Simulation summary

With LAK ΔSCF on r2SCAN geometries, we obtain for an O atom (neighbours Ga at 1.94 Å (which has 5 O), Zn at 2.06 Å (4 O), In at 2.25 Å (5 O), In at 2.31 Å (5 O); 2.73 Å from the defect) at an O vacancy holding one H (charge +1; as H on metal; the missing O was bonded to 3 In and 1 Zn; nearest metals Zn at 2.0 Å, In at 2.0 Å, In at 2.7 Å, In at 3.1 Å and Ga at 3.3 Å) in InGaZnO4 (amorphous, quench rate = 3 K/ps) (remark: not checked against measurements; a learned potential made the glass; without the cell's charged background, about 0.2 eV higher per unit of positive charge) an O 1s core-level shift (CLS) from the mean O binding energy in the pristine film of 0.17 eV.